First-principles data

| Crystal | Space group | Method | Mean Mo–neighbor distance (2 nearest neighbors) [Å] |
|---|---|---|---|
| MoWO4Cl4 | Pm | rev-vdW-DF2 | 1.748 |